{"formula": "C12H12O4", "sg": "C2/m", "case": "at 1.5 GPa", "xc": "PET-OMat-S+D3(BJ) (machine-learned potential)", "lowest optical phonon at the zone centre (negative if imaginary) [cm⁻¹]": 42.89}
{"formula": "PbSn2HgSe4", "sg": "Imma", "case": "ordered, space group Imma, 62% unlike pairs", "xc": "PET-OMat-S (machine-learned potential)", "transverse speed of sound in a polycrystal [km/s]": 1.438, "elastic Debye temperature [K]": 159.4}
{"formula": "LaPdSb2", "sg": "P4/nmm", "xc": "r²SCAN", "density of states within about 0.4 eV of the Fermi level [states/eV per atom]": 0.561}
{"formula": "MgLa2SiO6", "sg": "R-3", "xc": "GW (G₀W₀@HSE06)", "calculated smallest direct gap [eV]": 6.243}
{"formula": "gallium(III) telluride (Ga2Te3)", "sg": "I41md", "xc": "r²SCANh", "calculated smallest direct gap [eV]": 1.851}
{"formula": "Ag3Zn6Ga2BO12", "sg": "I222", "xc": "r²SCAN", "lattice constant a [Å]": 4.822, "lattice constant b [Å]": 8.236, "lattice constant c [Å]": 14.35, "density [g/cm³]": 6.166, "mean distance to the nearest neighbour [Å]": 1.866, "shortest distance from Zn to its first shell of neighbours [Å]": 1.982}
{"formula": "CrHf2NbN4", "sg": "I-4m2", "xc": "r²SCAN", "formation energy [eV/atom]": -1.50}
{"formula": "ZrMnO4", "sg": "P21/c", "case": "at 3 GPa", "xc": "r²SCAN", "longest distance from O to its first shell of neighbours [Å]": 2.121, "change in volume [%]": -1.371}
{"formula": "WSSe", "sg": "R3m", "xc": "rVV10", "elastic constant C33 [GPa]": 52.27, "elastic constant C44 [GPa]": 13.75, "Poisson's ratio (Hill average)": 0.238}
{"formula": "ordered TiMo0.5W0.5Ag3Al3", "sg": "Fmmm", "case": "uniaxial [010] strain of -2.4%", "xc": "GGA-PBEsol", "volume [Å³/atom]": 15.8}
{"formula": "MnCo2PtNi4", "sg": "P4/mmm", "xc": "OFR2", "magnetic moment [μB/atom]": 1.20}
{"formula": "BaAg2GeS3Se", "sg": "P21", "xc": "GGA-PBEsol", "hole mass (harmonic mean over directions) [m_e]": 0.424}
{"formula": "TlSeS", "sg": "P21/c", "xc": "HSE06+D3(BJ)", "remark": "doubtful: the cell's symmetry or starting geometry may have kept it from a lower structure", "calculated smallest direct gap [eV]": 1.550}
{"formula": "ordered AlP0.875As0.125", "sg": "Fmm2", "xc": "GFN1-xTB (tight binding)", "remark": "without LO-TO splitting", "highest zone-center phonon [cm-1]": 396}
{"formula": "C18H12N2O2", "sg": "C2", "xc": "rVV10", "remark": "doubtful: the cell isn't fully relaxed; without LO-TO splitting", "highest zone-center phonon [cm-1]": 3154}
{"formula": "Ta3Nb4Fe", "sg": "P4/mmm", "case": "↑↓↑↓ spin stacking of (001) planes", "xc": "r²SCAN", "density of states within about 0.4 eV of the Fermi level [states/eV per atom]": 1.054, "largest spin moment on one atom [μB]": 1.881}